Computed values

When cyclo[C(CH2CH3)(O)CHCCHCH](ads) → CH3CH2C(O)CHCCHCH(ads) on Ir(211) is calculated with RPBE//rev-vdW-DF2, the forward barrier E_a,fwd, referenced to the adsorbed reactant is 0.85 eV.
We ran harmonic transition-state theory on RPBE//rev-vdW-DF2 on the reaction SiCl2N(C(CH3)(NCH3))(CH3)* → Me-amd* + SiCl2* on Ru/Si-terminated CsCl-type RuSi(110) (Me-amd: N,N'-dimethylacetamidinate) and found that its log₁₀ of the forward rate constant k_f (s⁻¹) at 200 °C is 7.6, its log₁₀ of the forward rate constant k_f (s⁻¹) at 300 °C is 8.5 and its log₁₀ of the forward rate constant k_f (s⁻¹) at 400 °C is 9.1.
When the non-polar Pbcn phase of HfO2 with 3.12% of the cations replaced by Gd and 3.12% by Ta (no applied stress, one SQS realization with cell contents Hf30GdTaO64) is calculated with HSE06 on r2SCAN+rVV10 geometries (remark: not checked against measurements; 4f levels left out), the calculated bandgap energy (counting any defect levels) is 5.98 eV.
When a Zn atom (bonded to 4 O; 3.25 Å from the defect) at an O vacancy holding one H (charge +1; as H on metal; the missing O was bonded to 2 In and 1 Ga; nearest metals Ga at 1.8 Å, In at 2.0 Å, In at 2.4 Å, Zn at 3.2 Å and Zn at 3.3 Å) in InGaZnO4 quenched into the amorphous state at 3 K ps⁻¹ is calculated with LAK on r2SCAN geometries (remark: such values missed their lab check; a learned potential made the glass; the sign means little, as η is near 1), the nuclear quadrupole coupling constant C_Q of ⁶⁷Zn is -16.6 MHz.